palladium; RPBE (remark: on (111)); potential of zero charge (RPBE): 0.37 V; C$_{dl}$ (RPBE): 14.9 μF/cm²
Co$_{3}$Pt$_{2}$Ga$_{8}$ (Cmmm); RPBE (remark: on (110)); potential of zero charge (RPBE): -0.37 V; C$_{dl}$ (RPBE): 15.7 μF/cm²
Mn$_{2}$Pd$_{3}$ (I4/mmm), face: (1 0 5); RPBE (remark: on (105)); potential of zero charge (RPBE): -0.32 V; C$_{dl}$ (RPBE): 20.2 μF/cm²
CuNiSe2 (P3m1); RPBE (remark: on (01−12)); potential of zero charge (RPBE): 0.30 V; C$_{dl}$ (RPBE): 13.8 μF/cm²
Pd$_{3}$Au$_{5}$ (P-4m2); RPBE (remark: on (112)); potential of zero charge (RPBE): 0.42 V; C$_{dl}$ (RPBE): 14.8 μF/cm²
Pd$_{6}$S (P-31c), face: (0 0 1); RPBE (remark: on (0001)); potential of zero charge (RPBE): 0.42 V; C$_{dl}$ (RPBE): 14.0 μF/cm²
NbNi$_{6}$Te$_{2}$ (I4mm); RPBE (remark: on (001)); potential of zero charge (RPBE): -0.64 V; C$_{dl}$ (RPBE): 13.8 μF/cm²